First-principles data

With DFT (PBEsol), we obtain for a neutral P-on-Fe antisite in SrFe2P4 [I4/mmm] (28-atom cell) a density of states N(E) averaged over approximately E_F ± 0.4 eV of 0.494 states/eV per atom.
With r2SCAN meta-GGA, we obtain for Si on the As site in AsOF [Cc] (substitution level 1/12) (remark: doubtful: differences from other cells or methods may come from unequal k-meshes, smearings or other settings) a max. atomic spin moment m_s of 0.102 μB.
With r2SCAN meta-GGA, we obtain for a (010) slab of orthorhombic iridium monosilicide (9.7 Å thin film) a surface energy of 2.06 J/m2.
Calculations on the Sc-Rh-Zn-In compound Sc2Rh4ZnIn [C2/m] with r2SCAN meta-GGA yield a density of states N(E) averaged over approximately E_F ± 0.4 eV of 0.330 states/eV per atom.
With DFT (PBEsol), we obtain for Mn on the Rh site (4-fold site) in La-Rh-Cu-Al compound La2Rh3CuAl4 [P-4m2] (substitution level 1/12) a ΔE_sub of 2.07 eV.
With MS-PBEl, we obtain for a (110) slab of Ca-Pd compound Ca2Pd3 [Cmce] (9.4 Å thin film) (remark: doubtful: it includes the strain energy of another functional's geometry) a surface energy of 1.15 J/m2.
With r2SCAN meta-GGA, we obtain for a neutral vacant N site (site 3 of 5) in Ta3W2N5 (tantalum tungsten nitride) [Amm2] (50 atoms/cell) a density of states N(E) averaged over approximately E_F ± 0.4 eV of 0.309 states/eV per atom.
With HISS, we obtain for a (100) slab of Cs2OsO2Cl4 [I4/mmm] (14.4 Å thin film) (remark: doubtful: it includes the strain energy of another functional's geometry) a surface energy of 0.09 J/m2.
Calculations on a (10-10) slab of Y-Pd-Bi compound Y6PdBi2 [P-62m] (14.5 Å thin film) with r2SCAN meta-GGA yield an average nearest-neighbor distance of 3.054 Å, a height difference between the highest and lowest nuclei in the film of 12.78 Å and a shortest interatomic distance of 2.829 Å.
With HSE06 hybrid DFT, we obtain for Se on the O site (3-fold site) in fergusonite yttrium niobate [C2/c] (substitution level 1/16) a calculated maximum bandgap in the neighbourhood of the Fermi energy of 3.440 eV and a calculated HOMO-LUMO gap of 3.440 eV. When undoped YNbO4 (C2/c) is measured, the optical gap is 4.4 eV (luminescence excitation spectrum).
Calculations on a (110) slab of La-Ir-Au compound La3IrAu [Cmcm] (11.9 Å thin film) with HSE06 hybrid DFT (remark: doubtful: it includes the strain energy of another functional's geometry) yield a surface energy of 0.90 J/m2.
With PET-MAD-S 1.6 (machine-learned potential), we obtain for the (001) surface of Cs2Po5 [C2/m] (5.3 Å film) a surface energy of 0.18 J/m2.
With r2SCAN meta-GGA, we obtain for a (10-10) slab of La-Sc compound La2Sc [R32] (5.3 Å thin film) a density of states N(E) averaged over approximately E_F ± 0.2 eV of 1.464 states/eV per atom.
Calculations on the (100) surface of Au7CuAl2 [I4/mmm] (4.1 Å film) with HSE06 hybrid DFT (remark: doubtful) yield a WF of 4.68 eV.
Calculations on Y4ON [F222] with SevenNet-0 (machine-learned potential) yield an alloy formation enthalpy from the I41/amd parent compounds Y2O and Y2N of 24.50 meV atom⁻¹.
Calculations on a neutral vacant P site in TaPO5 [P4/nmm] (28 atoms/cell) with GW (G₀W₀@r2SCAN) yield a calculated maximum bandgap in the neighbourhood of the Fermi energy of 2.269 eV and a calculated HOMO-LUMO gap of 0.810 eV.
Calculations on a (010) film of GaAlN2 (about 8 Å thick, with B for the outermost Ga) with TASK yield a CBM depth below vacuum of 2.69 eV.
Calculations on Sc on the Ti site (site 2 of 2) in Ti2WMoC3 (titanium tungsten molybdenum carbide) [P1] (substitution level 1/8) with PET-OMat-S (machine-learned potential) yield a ΔE_sub of 0.49 eV.
With SevenNet-l3i5 (machine-learned potential), we obtain for Li on the Sb site in famatinite Cu3SbS4 [I-42m] (substitution level 1/4) a ΔE_sub of -0.35 eV.
Calculations on Ag substituting for Pt (site 1 of 4) in La3YPt8 [Cm] (1 in 24) with r2SCAN meta-GGA yield a unit-cell parameter a of 9.558 Å, a unit cell dimension b of 5.517 Å, a unit cell dimension c of 9.521 Å, a ⟨d_NN⟩ (dopant site, 6-fold coordination) of 2.741 Å and a relative change in volume per atom of 0.469 %.
Calculations on a (001) slab of perovskite ScVO3 (5.0 Å thin film) with DFT (PBEsol) yield a WF of 3.61 eV.
With r2SCAN meta-GGA, we obtain for ZnHgAs4 (zinc mercury arsenide) [F222] a unit-cell parameter a of 4.581 Å, a unit cell dimension b of 10.85 Å, a calculated density of 6.596 g/cm3, an average nearest-neighbor distance of 2.508 Å and an average nearest-neighbor distance around Hg (CN = 4) of 2.760 Å.
Calculations on Sb on the S site (site 2 of 3) in Cd2STe [P3m1] (substitution level 1/9) with r2SCAN meta-GGA yield a ΔE_sub of 2.17 eV.
Calculations on the (110) surface of FePt4Pd [P4/mmm] (5.8 Å film) with HSE06 hybrid DFT yield a density of states N(E) averaged over approximately E_F ± 0.2 eV of 0.575 states/eV per atom, a near-E_F spin polarization of -11.13 % and a max. atomic spin moment m_s of 3.716 μB.
Calculations on the (010) surface of Co2P2O7 [P21/c] (4.8 Å film) with r2SCAN+rVV10 (remark: not the ground state) yield a max. atomic spin moment m_s of 2.609 μB.
With v2-sregTM, we obtain for a neutral O interstitial in Ca3Ag4Al7 [P-1] (28-atom cell) a density of states N(E) averaged over approximately E_F ± 0.4 eV of 0.374 states/eV per atom.
With r2SCAN meta-GGA, we obtain for TaMn [Pm-3m] a density of states N(E) averaged over approximately E_F ± 0.2 eV of 0.219 states/eV per atom and an average Fermi velocity of 7.182 10⁵ m/s.
Calculations on Ca on the Zr site in ZrTe (zirconium monotelluride) [P-6m2] (x_Ca = 25%) with DFT-LDA yield a density of states N(E) averaged over approximately E_F ± 0.4 eV of 0.736 states/eV per atom.
Calculations on a (010) slab of FeCo2B (iron cobalt boride) [Pnma] (9.8 Å thin film) with r2SCAN meta-GGA yield a density of states N(E) averaged over approximately E_F ± 0.2 eV of 0.545 states/eV per atom, a near-E_F spin polarization of -43.24 % and a max. atomic spin moment m_s of 2.893 μB.
With vdW-DF-cx, we obtain for a (11-20) slab of Hf3ZrC2N2 [R3m] (8.1 Å thin film) a WF of 2.95 eV.
Calculations on NbMoSi2C4 [P3m1] with r2SCAN+SOC yield a density of states N(E) averaged over approximately E_F ± 0.4 eV of 0.443 states/eV per atom.
With DFT (PBEsol), we obtain for Ni substituting for Cr (site 1 of 2) in CaCrF5 [C2/m] (1 in 4) a calculated maximum bandgap in the neighbourhood of the Fermi energy of 0.883 eV and a calculated HOMO-LUMO gap of 0.000 eV.